Calculations on orthorhombic Zr2CoNi [No. 38] (uniaxially strained by -2% along [001]) with PBEsol yield a near-Fermi-level density of states (DOS, window half-width ≈ 0.2 eV) of 0.814 states/eV per atom, a Fermi-surface average of vF of 3.147 10⁵ m/s, a strain energy of 1.268 meV per atom and a σ_uniaxial (tensile > 0) of -1.378 GPa.

With vdW-DF2, we obtain for LaNiIn [P-62m] a near-Fermi-level density of states (DOS, window half-width ≈ 0.2 eV) of 0.879 states/eV per atom.